First-principles data

Compound; Symmetry; Case; Theory; Remark; Result; experimental value
Zr4Ru; R-3m; on the lattice of Ti4Ru; PBEsol; -; "reflectance at 589 nm 68.22 %; refractive index at 589 nm 3.363; extinction coefficient at 589 nm 4.826; refractive index at 193 nm 1.298; extinction coefficient at 193 nm 2.890"; -
TiCo2NiSi5; P3m1, no. 156; -0.8% [11-20] uniaxial strain; PBEsol; -; "reflectance at 589 nm 48.13 %; refractive index at 589 nm 4.219; extinction coefficient at 589 nm 2.301; refractive index at 193 nm 1.686; extinction coefficient at 193 nm 2.751"; -
Pb3Be3S2Se4; Cm, no. 8; uniaxially strained by +1.5% along [010], zero transverse strain; HSE06; doubtful: the k-mesh, or the interpolation on it, may be too coarse; "reflectance at 589 nm 26.51 %; refractive index at 589 nm 3.117; extinction coefficient at 589 nm 0.130"; -
ε-ditungsten carbide; -; (11-20)-plane biaxial strain: -1%; PBEsol; -; "reflectance at 589 nm 48.48 %; refractive index at 589 nm 3.321; extinction coefficient at 589 nm 2.667; refractive index at 193 nm 2.161; extinction coefficient at 193 nm 2.142"; -
TiRuNi2Si5; P3m1; -; PBEsol; -; "reflectance at 589 nm 53.16 %; refractive index at 589 nm 3.715; extinction coefficient at 589 nm 3.081; refractive index at 193 nm 1.732; extinction coefficient at 193 nm 2.651"; -
YWN3; Pmc21, no. 26; -; HSE06+BSE; -; "reflectance at 589 nm 27.32 %; refractive index at 589 nm 3.190"; -
In2AlN2As; P3m1, no. 156; -; r2SCAN; doubtful; "reflectance at 589 nm 41.51 %; refractive index at 589 nm 2.226; refractive index at 193 nm 1.329"; -
In6N3P2As; Pmm2, no. 25; -; r2SCAN; -; "reflectance at 589 nm 34.50 %; refractive index at 589 nm 3.516; extinction coefficient at 589 nm 1.038; refractive index at 193 nm 1.282; extinction coefficient at 193 nm 1.999"; -
Pb2SnO4 (lead-tin yellow type I); I4/mmm, no. 139; at 3 GPa; HSE06; -; "reflectance at 589 nm 17.13 %; refractive index at 589 nm 2.412; extinction coefficient at 589 nm 0.000; refractive index at 193 nm 2.540; extinction coefficient at 193 nm 1.521"; Pb2SnO4 (lead-tin yellow type I, P42/mbc) at ambient pressure: refractive index = 2.29 (at 589 nm)
In4Bi; P-3m1; +3.6% shear strain between [0001] and [11-20]; OFR2; -; "reflectance at 589 nm 86.23 %; refractive index at 589 nm 1.563; extinction coefficient at 589 nm 6.232; refractive index at 193 nm 0.153; extinction coefficient at 193 nm 1.879"; -
ScFeCr2O6; R3, no. 146; -; PBEsol; not the ground state; "reflectance at 589 nm 24.25 %; refractive index at 589 nm 2.740; extinction coefficient at 589 nm 0.694; refractive index at 193 nm 1.877; extinction coefficient at 193 nm 1.393"; -
ScNiAl2; Cmcm, no. 63; -; PBEsol; -; "reflectance at 589 nm 56.60 %; refractive index at 589 nm 2.865; extinction coefficient at 589 nm 3.386; refractive index at 193 nm 1.210; extinction coefficient at 193 nm 2.417"; -
CuAlF5; Immm, no. 71; -; PBEsol; -; "reflectance at 589 nm 4.313 %; refractive index at 589 nm 1.524; extinction coefficient at 589 nm 0.004; refractive index at 193 nm 1.474; extinction coefficient at 193 nm 0.036"; -
CaAgTe2; P4/mmm, no. 123; -; SG4; -; "reflectance at 589 nm 22.71 %; refractive index at 589 nm 2.289; extinction coefficient at 589 nm 1.014; refractive index at 193 nm 1.514; extinction coefficient at 193 nm 2.031"; -
MgCd2Zn2O5; C2, no. 5; -; HSE06; -; "reflectance at 589 nm 16.58 %; refractive index at 589 nm 2.297; extinction coefficient at 589 nm 0.380; refractive index at 193 nm 1.825; extinction coefficient at 193 nm 0.477"; -
In4PN2Sb; I-4, no. 82; -; PBEsol; -; "reflectance at 589 nm 38.51 %; refractive index at 589 nm 3.537; extinction coefficient at 589 nm 1.557; refractive index at 193 nm 1.630; extinction coefficient at 193 nm 2.205"; -
Sc2In2Sb3F3; C2, no. 5; -; PBEsol; doubtful: it relaxed to a cell whose proportions differ from the given one's by over 8%; "reflectance at 589 nm 51.13 %; refractive index at 589 nm 3.374; extinction coefficient at 589 nm 2.913; refractive index at 193 nm 0.857; extinction coefficient at 193 nm 1.527"; -
InGa6P4Sb3; Cm, no. 8; uniaxially strained by +1.5% along [010], zero transverse strain; PBEsol; -; "reflectance at 589 nm 43.77 %; refractive index at 589 nm 4.473; extinction coefficient at 589 nm 1.367; refractive index at 193 nm 0.869; extinction coefficient at 193 nm 2.441"; -
AlIn5N5As; P-6m2, no. 187; -; r²SCAN+D3(BJ); -; "reflectance at 589 nm 33.88 %; refractive index at 589 nm 3.557; extinction coefficient at 589 nm 0.868; refractive index at 193 nm 1.864; extinction coefficient at 193 nm 1.798"; -
pyrite-type palladium disulfide; -; at 4 GPa; rMS-RPBEl; -; "reflectance at 589 nm 20.50 %; refractive index at 589 nm 2.469; extinction coefficient at 589 nm 0.624; refractive index at 193 nm 1.988; extinction coefficient at 193 nm 1.142"; -
VAs (vanadium arsenide); I41md, no. 109; -; rev-vdW-DF2; -; "reflectance at 589 nm 50.63 %; refractive index at 589 nm 3.425; extinction coefficient at 589 nm 2.858; refractive index at 193 nm 1.356; extinction coefficient at 193 nm 2.791"; -
CdBeZn2S4; I-42m, no. 121; -; HSE06+BSE; -; "reflectance at 589 nm 18.94 %; refractive index at 589 nm 2.541"; -
Lu3ScSb4; Pm-3m, no. 221; -3% [111] uniaxial strain; PBEsol; -; "reflectance at 589 nm 44.34 %; refractive index at 589 nm 3.599; refractive index at 193 nm 1.512; extinction coefficient at 193 nm 2.104"; -
V6GePb; Pm-3; at 6 GPa; PBEsol; -; "reflectance at 589 nm 53.76 %; refractive index at 193 nm 1.952; extinction coefficient at 193 nm 2.020"; -